Calculated properties

AlSbB2O6 [R-3] by r²SCAN => quadrupolar coupling at the ¹²¹Sb nucleus 2.05 mm/s